First-principles data

Compound & Case & Method & Result \\
\hline
(111)-oriented aluminum with 14.5 × 10¹⁴ oxygen atoms/cm² added to its bare surface & recoil ejection of O from the surface, single trajectory, topmost O bonded to 3 Al atoms of the slab and given 11.43 eV of kinetic energy along the outward normal, 0.83 nm² supercell, T = 0 K & r2SCAN molecular dynamics & instantaneous restoring force experienced by O at time 4.69 fs 5.38 eV/Å; instantaneous restoring force experienced by O at time 10.04 fs 6.10 eV/Å; instantaneous restoring force experienced by O at time 15.58 fs 4.33 eV/Å; instantaneous restoring force experienced by O at time 24.03 fs 1.61 eV/Å; instantaneous restoring force experienced by O at time 34.04 fs 1.12 eV/Å; instantaneous restoring force experienced by O at time 43.59 fs 0.84 eV/Å \\
fluorinated bixbyite In2O3(111), with 3.4 bridging F per nm² & recoil ejection of O from the surface, kick along the outward normal to the O atom, which has 3 O-In bonds to the surface and lies 0.63 Å below the highest atom, 1.78 nm² cell at 0 K, one trajectory after a recoil of 6.958 eV & r2SCAN molecular dynamics & instantaneous restoring force experienced by O at time 5.99 fs 3.12 eV/Å; instantaneous restoring force experienced by O at time 12.8 fs 4.62 eV/Å; instantaneous restoring force experienced by O at time 20.12 fs 3.15 eV/Å; instantaneous restoring force experienced by O at time 31.84 fs 1.35 eV/Å; instantaneous restoring force experienced by O at time 46.86 fs 0.79 eV/Å; instantaneous restoring force experienced by O at time 67.73 fs 0.38 eV/Å \\